DFT results

- orthorhombic BTeF in No. 38: rVV10 mh* (harmonic average over directions) 0.509 m₀